compound; symmetry; system; functional; lattice constant a [Å]; lattice constant c [Å]; mean distance from the doped site to its 4 nearest neighbours [Å]; change in volume per atom [%]
BaCaNb2O6; P4mm; Na substituting for Ca, 1 in 4; PBE; 5.763; 4.081; 2.688; -0.721